First-principles data

rhombohedral ScCsP$_{2}$O$_{7}$ in R3m by HSE -> calculated band gap 6.29 eV
orthorhombic strontium chlorite in Amm2 by GW (G₀W₀@r2SCAN) -> calculated band gap 5.04 eV
MgCuGe in Pnma by r2SCAN+rVV10 -> calculated band gap 0.00 eV
trigonal Ta$_{2}$SnO$_{6}$ in P$\bar{3}$1m by HSE -> calculated band gap 2.81 eV